Calculations on a Zn atom (bonded to 4 O; 3.88 Å from the defect) at interstitial H (charge -1; as H on metal; nearest metals Zn at 1.7 Å, Ga at 1.8 Å, Zn at 2.7 Å, Ga at 2.9 Å and Zn at 3.0 Å) in InGaZnO4 with an amorphous structure with HSE06 on r2SCAN geometries (remark: such values missed their lab check; a learned potential made the glass; usually not the lowest form at this charge) yield a ⁶⁷Zn C_Q of 41.3 MHz.